{"formula": "In-Ga-Zn oxide (amorphous, 1:2:1 metal atomic ratio)", "case": "O atom (bonded to 3 Ga; 2.67 Å from the defect) at an O vacancy holding two H (charge +2; as one H on metal and a hydroxyl; the missing O was bonded to 1 In, 2 Ga and 1 Zn; nearest metals Zn at 1.8 Å, In at 2.0 Å, Ga at 2.4 Å, Ga at 2.8 Å and Ga at 3.2 Å)", "xc": "r²SCAN", "remark": "not checked against measurements; a learned potential made the glass; includes a lasting rearrangement of the glass; without the cell's charged background, about 0.2 eV higher per unit of positive charge; with the core hole its sign may differ", "initial-state O 1s core-level binding energy shift relative to the O average in the defect-free film [eV]": 0.33, "initial-state ΔBE(O 1s) vs. the same atom without the defect [eV]": 0.14}
{"formula": "reduced-density amorphous InGaZnO4 (ρ = 4.75 g cm⁻³)", "case": "O atom (bonded to 3 In; 3.45 Å from the defect) at an O vacancy holding one H (charge -1; as H on metal; the missing O was bonded to 2 In, 1 Ga and 1 Zn; nearest metals Ga at 1.7 Å, Zn at 2.6 Å, In at 2.6 Å, In at 3.0 Å and Zn at 3.4 Å)", "xc": "r²SCAN", "remark": "not checked against measurements; a learned potential made the glass; it may ionize in a larger cell; metals trap two of the electrons, and in HSE06 such forms are almost never as stable as charge +1; includes a lasting rearrangement of the glass; without the cell's charged background, about 0.2 eV higher per unit of positive charge; with the core hole its sign may differ", "initial-state O 1s core-level binding energy shift relative to the O average in the defect-free film [eV]": -0.34, "initial-state ΔBE(O 1s) vs. the same atom without the defect [eV]": 0.07}